Simulation summary

According to HSE06-D3(BJ) on r2SCAN+rVV10 geometries, a bilayer of BiTeI (Te-Bi-I from the bottom) in AbC BaC stacking (registry given bottom first, anions in caps) (remark: not checked against measurements) has an electrostatic potential step (vacuum above minus below) of -926.2 mV.